Calculated properties

Compound	Space group	System	Functional	Result
MgCdAs4	P2221	2 + 2 superlattice	r²SCAN	average bond length from Mg to its 4 closest atoms 2.677 angstrom
Ba4MgCdBi4	Cm	-	r²SCAN	average bond length from Mg to its 4 closest atoms 3.046 angstrom; average bond length from Cd to its 4 closest atoms 3.081 angstrom
Ca5MgSe6	Cm	-	r²SCAN	average bond length from Mg to its 4 closest atoms 2.612 angstrom; average bond length from Ca to its 4 closest atoms 2.835 angstrom
MgSnPAs	Cc	-	HSE	average bond length from Mg to its 4 closest atoms 2.586 angstrom
MgZnSn₂P₃Sb	P1	-	HSE	average bond length from Mg to its 4 closest atoms 2.597 angstrom
MgMnCu₄Si₂S₈	Pm	-	HSE	average bond length from Mg to its 4 closest atoms 2.463 angstrom; average bond length from Mn to its 4 closest atoms 2.453 angstrom
Sr₂Mg₅Ga₃	Amm2	-	r²SCAN	average bond length from Mg to its 4 closest atoms 2.870 angstrom
MgSiP₂ (magnesium silicon diphosphide)	Cm	-	HSE	average bond length from Mg to its 4 closest atoms 2.517 angstrom